{"formula": "zirconium tantalum aluminum carbide ZrTaAlC", "sg": "P6_3mc, no. 186", "case": "oxygen on the carbon site, dopant: O, 25%", "xc": "r2SCAN meta-GGA", "average DOS within approximately ±0.4 eV of the Fermi level [states/eV per atom]": 0.306}
{"formula": "Rh2Al2Ge", "sg": "C2/m", "xc": "GGA-PBEsol", "average DOS within approximately ±0.4 eV of the Fermi level [states/eV per atom]": 0.428}
{"formula": "calcium platinum gallium phosphide Ca2Pt7GaP3", "sg": "F222, no. 22", "case": "antimony on the phosphorus site (4-fold site), 1-in-12 replacement", "xc": "HSE06 hybrid DFT", "average DOS within approximately ±0.4 eV of the Fermi level [states/eV per atom]": 0.261}
{"formula": "nickel gold sulfide Ni4AuS8", "sg": "F-43m, no. 216", "xc": "vdW-DF-cx", "average DOS within approximately ±0.4 eV of the Fermi level [states/eV per atom]": 0.559}
{"formula": "intermetallic Pd14CuBi", "sg": "Amm2, no. 38", "xc": "optB86b-vdW", "average DOS within approximately ±0.4 eV of the Fermi level [states/eV per atom]": 1.368}
{"formula": "niobium molybdenum nitride Nb2Mo3N5", "sg": "P-6m2, no. 187", "case": "neutral molybdenum vacancy (site 1 of 2), 40-site supercell", "xc": "r2SCAN meta-GGA", "average DOS within approximately ±0.4 eV of the Fermi level [states/eV per atom]": 0.364}
{"formula": "cobalt boride CoB", "sg": "Pnma, no. 62", "xc": "DFT-LDA", "average DOS within approximately ±0.4 eV of the Fermi level [states/eV per atom]": 0.390}
{"formula": "Hf3Ge2", "sg": "P4/mbm", "case": "Ru substituting for Hf (6-fold site), 1 in 18", "xc": "GGA-PBEsol", "average DOS within approximately ±0.4 eV of the Fermi level [states/eV per atom]": 0.609}
{"formula": "sodium barium niobium oxide NaBaNb2O6", "sg": "P4/mmm, no. 123", "case": "strontium on the barium site, dopant: Sr, 25%", "xc": "HSE06 hybrid DFT", "average DOS within approximately ±0.4 eV of the Fermi level [states/eV per atom]": 0.157}
{"formula": "CaRu2P2", "sg": "I4/mmm", "case": "K substituting for Ca, 1 in 5", "xc": "r2SCAN meta-GGA", "average DOS within approximately ±0.4 eV of the Fermi level [states/eV per atom]": 0.294}
{"formula": "intermetallic TaNi6In", "sg": "P4/mmm, no. 123", "xc": "HSE06 hybrid DFT", "remark": "doubtful: the average over energy may be far from the value at the Fermi level itself, and can even change the other way", "average DOS within approximately ±0.4 eV of the Fermi level [states/eV per atom]": 0.162}
{"formula": "Hf4NO", "sg": "P-1, no. 2", "xc": "r2SCAN meta-GGA", "average DOS within approximately ±0.4 eV of the Fermi level [states/eV per atom]": 0.418}
{"formula": "Pd7GaAs2", "sg": "I4/mmm", "case": "neutral Pd interstitial, 30-atom cell", "xc": "MS1", "average DOS within approximately ±0.4 eV of the Fermi level [states/eV per atom]": 0.370}
{"formula": "intermetallic TiCrIr6", "sg": "P4/mmm, no. 123", "case": "neutral chromium vacancy, 32-site supercell", "xc": "TM", "average DOS within approximately ±0.4 eV of the Fermi level [states/eV per atom]": 0.831, "DOS spin polarization near E_F [%]": 12.50, "net μ_spin per cell [μ_B]": 1.434, "maximum local spin moment [μ_B]": 1.096}
{"formula": "MnPd6In", "sg": "P4/mmm", "case": "Tl substituting for In, 1 in 4", "xc": "r2SCAN meta-GGA", "average DOS within approximately ±0.4 eV of the Fermi level [states/eV per atom]": 0.741, "DOS spin polarization near E_F [%]": -7.92, "net μ_spin per cell [μ_B]": 18.96, "maximum local spin moment [μ_B]": 4.234}
{"formula": "Ti4N3", "sg": "I4/mmm", "xc": "HSE06 hybrid DFT", "average DOS within approximately ±0.4 eV of the Fermi level [states/eV per atom]": 0.397}